Simulation summary

With r2SCAN, we obtain for ZnGaMoO$_{4}$ in P4$_{3}$22, No. 95 a theoretical direct gap E$_{g}$^dir of 1.48 eV. With r2SCAN+U+rVV10, we obtain for Fe$_{2}$Nb$_{4}$O$_{13}$ in P$\bar{1}$, No. 2 a theoretical direct gap E$_{g}$^dir of 2.68 eV.